Calculated properties

zinc-blende gallium antimonide [F-43m, no. 216], missing Sb atom paired with Be at the Ga position (V_Sb–Be_Ga), charge 0, Cs symmetry, local vibrational mode: the highest of 3 by PBEsol at r2SCAN's lattice -> harmonic frequency calculated in the 64-atom host supercell with one k-point 512 cm⁻¹
BaTiO3–BaZrO3 perovskite superlattice with (111) orientation, 1 and 1 cation planes in turn, stress-free, space group Fm-3m by DFT (PBEsol) (remark: not checked against measurements) -> calculated VBM–CBM gap 2.38 eV
W replacing Ga near the interface of an amorphous Al2O3 layer on amorphous InGaZnO4, 0.6 Å into the amorphous InGaZnO4 from interface 2, at a site bonded to 5 O by hybrid DFT (HSE06) (remark: one site in one model; one charge is only metastable; the glass itself may hold the carrier; not converged with the cell's size; includes rebonding) -> ε_vert(0→+1) − E_VBM(a-InGaZnO4) 2.17 eV, Franck-Condon shift in the final state of the 0 → +1 charge transition 1.13 eV, mass-weighted atomic displacement on charge capture or emission, ΔQ (+1/0) 4.5 amu^½ Å
V_O with added S near the a-Al2O3/a-InGa3Zn2O8 interface, 0.3 Å into the amorphous InGa3Zn2O8 from interface 1 by hybrid DFT (HSE06) (remark: one site in one model; includes a wider rearrangement of the stack; a lower structure may be missing; the passivant doesn't stay bonded at the defect; an unsure charge correction; its depth differs with its charge; not checked against measurements) -> dissociation energy for release of a free S atom, E_F = E_VBM of a-InGa3Zn2O8 10.00 eV, energy gain on capture of a free S atom (positive if bound), Fermi level at the centre of the a-InGa3Zn2O8 gap 4.27 eV
thermal-mode ALD of Mo5Si3, step 1 MoBr4, step 2 SiH2I2, on the Si-terminated Mo5Si3(110) growth surface, doses: 10 Pa for 2 s then 100 Pa for 10 s, with 5 s purges by a mean-field microkinetic model on rev-vdW-DF2 (worse than guessing on published processes) (remark: this model missed its lab check; growth from the precursor alone may be false; some by-products' volatility is assumed; by-products leave only because the model's crowding weakens their binding; self-limited growth, off the film's composition; the outcome rests on a by-product's vapour pressure, which is very unsure) -> net areal density of Mo atoms added per cycle at 400 °C 2.0 atoms/nm², net areal density of Si atoms added per cycle at 400 °C 4.0 atoms/nm²
bare Ru(0001) surface, band of the rock of CH2 bonded to C and three Ru (one mode per cell) at the reacting site before the step Et* → CH2=CH2* + H* (earlier: Et is adsorbed alone), 1.0 nm² cell by DFT (PBEsol) (remark: such values missed their lab check in r2SCAN+rVV10) -> harmonic normal-mode frequency 586 cm⁻¹
F-terminated m-HfO2(-111) (18.3 F nm⁻²), ligand transfer F* + TiCl4 → Cl* + TiFCl3, which hands Cl to a top Hf atom (originally bonded to 5 F and 3 O; already with 2 Cl in place of as many F; already 2.8 Å from its original site), 1.31 nm² cell by r2SCAN+rVV10 (remark: a ligand has nearly transferred in the adsorbed state; the starting surface has a lower form; the surface is metastable, as it has a lower form) -> ΔZPE of activation from the adsorbed state -0.01 eV, zero-point vibrational energy correction to the adsorption energy before reaction 0.03 eV
free-standing ZrO2 slab (parent phase: tetragonal P42/nmc, orientation: (101), cation layers: 6), indexed on a 3.6 × 3.6 × 5.2 Å cell, bare, doped with 1 Mg for Zr and 1 O vacancy per 45 Å² cell, dopants in the second cation layer by r2SCAN+rVV10 (remark: not checked against measurements) -> ECN_av(Mg) 6.0, mean Mg–ligand bond length 2.157 Å, average q_Bader(Mg) 1.72 e, distance from the O vacancy to the nearest Mg atom 4.21 Å, bond-vector change averaged over bonds far from the dopants 0.02 Å
homogeneous gas-phase protolytic reaction between BCl2OH and H2O producing BCl(OH)2 and HCl by ωB97M-V//ωB97X-D3(BJ) -> heat of reaction ΔH at 298 K -51.4 kJ mol⁻¹, reaction Gibbs free energy (T = 100 °C, p = 1 bar) -45.6 kJ mol⁻¹, reaction Gibbs free energy (T = 200 °C, p = 1 bar) -44.1 kJ mol⁻¹, reaction Gibbs free energy (T = 300 °C, p = 1 bar) -42.6 kJ mol⁻¹, reaction Gibbs free energy (T = 400 °C, p = 1 bar) -41.2 kJ mol⁻¹
4H-silicon carbide, missing Si atom paired with a C antisite on the Si site (V_Si–C_Si), on the hexagonal site of Si and the quasi-cubic site of Si, net spin 3 μB at charge -1 and 2 μB at charge -2 by hybrid DFT (HSE06) (remark: the spin is unsure; such values missed their lab check) -> Franck–Condon shift d_FC in charge state -1, from the geometry of charge state -2 0.32 eV, dimensionless Huang–Rhys coupling constant S for the defect relaxing in charge state -1 from its charge -2 geometry 4.4, effective phonon frequency ħΩ for charge state -1 in the -1/-2 configuration coordinate diagram 62 meV, Franck–Condon shift d_FC in charge state -2, from the geometry of charge state -1 0.31 eV, dimensionless Huang–Rhys coupling constant S for the defect relaxing in charge state -2 from its charge -1 geometry 4.1, effective phonon frequency ħΩ for charge state -2 in the -1/-2 configuration coordinate diagram 66 meV
non-crystalline In-Ga oxide of metal composition In:Ga = 3:1, O atom (of those within 4 Å) whose 1s level changes most at an O vacancy holding one H (charge +1) by LAK on r2SCAN geometries (remark: such values missed their lab check; a learned potential made the glass; some sites aren't minima in HSE06; some sites include a lasting rearrangement of the glass) -> ¹⁷O C_Q magnitude (mean of the 5 sites with 3 In and 1 Ga neighbors) 2.04 MHz, ¹⁷O NQCC magnitude abs(C_Q), averaged over the 7 sites where it is bonded to 4 In 2.10 MHz
reaction AlH3(N(CH3)3)* → AlH2(N(CH3)3)* + H* on Al/Co-terminated CoAl(110) precovered with 14.3 Al per nm², 0.91 nm² cell by harmonic transition-state theory on optB88-vdW//rev-vdW-DF2 (remark: the same calculation in rev-vdW-DF2 missed its lab check on clean surfaces' barriers; the barrier may be too high, as the path starts above the reactants' lowest state; may be too fast, as any rise to the separated fragments isn't counted) -> log10(k_f/s⁻¹) at 200 °C 8.7, log10(k_f/s⁻¹) at 300 °C 9.6, log10(k_f/s⁻¹) at 400 °C 10.3, log10 γ at 300 °C, γ = reaction probability per gas-surface collision 0.0
cubic perovskite strontium titanate, Re at the Sr position (Re_Sr) by DFT (r2SCAN) -> shortest Re–O separation, defect charge +5 1.71 Å, off-center displacement of Re (charge state +5) 0.84 Å, shortest Re–O separation, defect charge +4 1.70 Å, off-center displacement of Re (charge state +4) 0.79 Å, shortest Re–O separation, defect charge +3 1.94 Å, off-center displacement of Re (charge state +3) 0.98 Å
sublimation Zr2(thd)2(OiPr)6(s) → Zr2(thd)2(OiPr)6(g), molecular crystal, space group P-1, 1 formula unit per primitive cell, an ordered model of a disordered crystal by rev-vdW-DF2 (remark: this method missed its lab check on differences between like compounds) -> zero-point energy change on sublimation -1.7 kJ mol⁻¹
a-InGaZnO (In:Ga:Zn = 4:1:1), O atom (bonded to 3 In; 3.97 Å from the defect) at interstitial H (charge -1; as H on metal; nearest metals Ga at 1.6 Å, In at 2.0 Å, In at 3.1 Å, In at 3.3 Å and In at 3.4 Å) by LAK on r2SCAN geometries (remark: such values missed their lab check; a learned potential made the glass; usually not the lowest form at this charge; includes a lasting rearrangement of the glass) -> ¹⁷O C_Q 4.27 MHz
TaN [P-62m], cleavage on the (10-10) plane, ε-phase structure, cut between atomic planes 1.50 Å apart, with Ta and N outermost on one side and Ta on the other by RPBE on rescaled r2SCAN geometries (remark: not checked against measurements; may be of another magnetic state; may depend on the slab's thickness) -> Griffith work of fracture after relaxation in a 1×1 in-plane cell (both fracture surfaces together) 5.42 J m-2
monoclinic ZrO2 [P21/c], Mg on Zr's site next to Ti on Zr's site, charge -1, spin 1/2, about C1 symmetry, nucleus: O with 1 Mg at 2.17 Å and 2 Zr at 2.21 to 2.26 Å, with the most spin by PBEsol on HSE06 geometries (remark: this charge is never the stable one) -> isotropic ¹⁷O HFCC -21.4 MHz, ¹⁷O dipolar hyperfine coupling T (A∥ = a_iso + 2T) -90.5 MHz, ¹⁷O nuclear quadrupole coupling e²Qq/h -9.96 MHz, atomic spin population (Voronoi partitioning) 0.624 electrons
gaseous MgCpPh, name: (cyclopentadienyl)(phenyl)magnesium by ωB97M-V without VV10//ωB97X-D3(BJ) -> permanent dipole moment 1.39 D
the gas-phase abstraction Cu(P(CH3)3)(acac) + OH → Cu(CH3C(O)CHC(CH2)O)(P(CH3)3) + H2O, acac: acetylacetonate by transition-state theory with Eckart tunneling on PW6B95-D3(BJ)//ωB97X-D3(BJ) (remark: not checked against measurements) -> log₁₀[k_∞(100 °C)/(cm³ molec⁻¹ s⁻¹)] -11.2, log₁₀[k_∞(200 °C)/(cm³ molec⁻¹ s⁻¹)] -11.6, log₁₀[k_∞(300 °C)/(cm³ molec⁻¹ s⁻¹)] -11.8, log₁₀[k_∞(400 °C)/(cm³ molec⁻¹ s⁻¹)] -12.0
2H-aluminum nitride, Zn at the Al position paired with Zn at the Al position (Zn_Al–Zn_Al), charge -1, spin 1/2, about Cs symmetry, nucleus: N with 3 Al at 1.85 to 1.88 Å and 1 Zn at 2.00 Å, 3.21 Å from the atom with the most spin, mean of 2 alike by hybrid DFT (HSE06) -> ¹⁴N HFC principal value A_ii (lowest in magnitude) 0.52 MHz, ¹⁴N A-tensor eigenvalue of intermediate magnitude 0.57 MHz, ¹⁴N HFC tensor principal value of greatest magnitude 10.0 MHz, core-polarization correction to the ¹⁴N Fermi-contact hyperfine coupling -3.05 MHz
interstitial H in amorphous In-Y-O with an In/Y atomic ratio of 5/1, charge +1, as a hydroxyl whose O is bonded to In at 2.21 Å, In at 2.34 Å, In at 2.48 Å, with the next O 1.92 Å from H by DFT (r2SCAN) (remark: a learned potential made the glass; this method's wavenumbers just missed their lab check) -> harmonic O–H stretch wavenumber 3358 cm⁻¹, O–H bond length 0.984 Å, q_Bader(H) 0.57 e
the reaction WCl5(g) + 5/2 H2(g) → W(s) + 5 HCl(g) by RPBE//rev-vdW-DF2 (remark: this method missed its lab check, putting depositions too far uphill) -> reaction energy without zero-point or thermal corrections 0.53 eV, Δ_rG at 200 °C, p_i = 1 bar for every gas -0.47 eV, Δ_rG at 300 °C, p_i = 1 bar for every gas -0.68 eV, Δ_rG at 400 °C, p_i = 1 bar for every gas -0.89 eV
the gas-phase reaction CoCp(CO)2 + Si(OCH3)(OSiH3)3 → Co(CH3O)(CO)2 + Si(OSiH3)3(cyclo[CHCHCHCHCH]), second reactant: a molecular model of a methoxy group; surface modeled: silica by ωB97M-V//ωB97X-D3(BJ) (remark: not checked against measurements) -> enthalpy of the singlet transition state for step 2 of 2 relative to the separated reactants at 298 K 230.8 kJ mol⁻¹
reactant complex of the gas-phase ligand exchange Rh(acac)(cod) + AlCl3 → Rh(cod)Cl + Al(acac)Cl2, singlet; acac: acetylacetonate, cod: 1,5-cyclooctadiene by ωB97X-D3(BJ) -> r(Al–O) for the bond made in the reaction 1.83 Å, bond order (Mayer) of the Al–O bond formed on going from reactants to products 0.64